DFT results

Ca5Si4 (space group C2/m, #12)
functional: r2SCAN meta-GGA
real part of the relative permittivity at 633 nm: 13
absorptive part ε2 of the complex permittivity for 633 nm light: 12

CrNi9Si2 (space group P4/mmm)
functional: r2SCAN meta-GGA
site-projected magnetic moment of Cr: 2.28 μB

PtCoSbO6 (space group P42nm, #102)
functional: r2SCAN+U
electron band mass: 19.00 mₑ

ThTe2Cl2 (space group C2/m, #12)
functional: r2SCAN+rVV10
volume: 31.8 A^3/atom